Calculated properties

We ran r2SCAN on ZnV2O6 (space group #15) and found that its n(Zn 3d) per atom summed over filled states is 9.9, its DOS-weighted average of E − E_VBM over occupied Zn 3d states is -4.13 eV, its n(V 3d) per atom summed over filled states is 2.9, its DOS-weighted average of E − E_VBM over occupied V 3d states is -3.49 eV, its n(O 2p) per atom summed over filled states is 4.8 and its DOS-weighted average of E − E_VBM over occupied O 2p states is -2.60 eV.
We ran r2SCAN on La5Ir2Pt2 (space group Cmce) and found that its n(Pt 5d) per atom summed over filled states is 9.0 and its normalized first moment of the occupied Pt 5d projected density of states about EF is -3.37 eV.
When Cs2ZnPb (space group Cmcm) is calculated with r2SCAN, the n(Cs 5p) per atom summed over filled states is 6.0, the DOS-weighted average of E − E_VBM over occupied Cs 5p states is -10.32 eV, the n(Zn 3d) per atom summed over filled states is 10, the DOS-weighted average of E − E_VBM over occupied Zn 3d states is -7.10 eV, the n(Pb 6s) per atom summed over filled states is 1.8 and the DOS-weighted average of E − E_VBM over occupied Pb 6s states is -8.02 eV.
We ran r2SCAN on Ba3Ga2N4 (space group Pnna) and found that its n(N 2p) per atom summed over filled states is 4.5 and its DOS-weighted average of E − E_VBM over occupied N 2p states is -1.53 eV.
We ran r²SCAN+rVV10 on C14H12InN5O8 (space group #41) and found that its n(In 5s) per atom summed over filled states is 0.6, its DOS-weighted average of E − E_VBM over occupied In 5s states is -5.64 eV, its n(In 5p) per atom summed over filled states is 0.8, its DOS-weighted average of E − E_VBM over occupied In 5p states is -4.48 eV, its n(C 2p) per atom summed over filled states is 2.5 and its DOS-weighted average of E − E_VBM over occupied C 2p states is -5.16 eV.
We ran r²SCAN+rVV10 on BiIn2CrS6 (space group #11) and found that its n(Bi 6s) per atom summed over filled states is 1.9, its normalized first moment of the occupied Bi 6s projected density of states about EF is -10.85 eV, its n(Bi 6p) per atom summed over filled states is 2.2, its n(In 5s) per atom summed over filled states is 0.9, its normalized first moment of the occupied In 5s projected density of states about EF is -6.97 eV and its n(In 5p) per atom summed over filled states is 1.6.
We ran r2SCAN on PtAg3 (space group #221) and found that its n(Pt 5d) per atom summed over filled states is 9.3, its normalized first moment of the occupied Pt 5d projected density of states about EF is -2.07 eV, its n(Ag 4d) per atom summed over filled states is 9.9 and its normalized first moment of the occupied Ag 4d projected density of states about EF is -4.41 eV.
We ran r2SCAN on Ba5Pd2Ag (space group #140) and found that its n(Ba 5p) per atom summed over filled states is 6.0, its normalized first moment of the occupied Ba 5p projected density of states about EF is -14.44 eV, its n(Pd 4d) per atom summed over filled states is 9.7, its normalized first moment of the occupied Pd 4d projected density of states about EF is -2.84 eV, its n(Ag 4d) per atom summed over filled states is 9.9 and its normalized first moment of the occupied Ag 4d projected density of states about EF is -4.69 eV.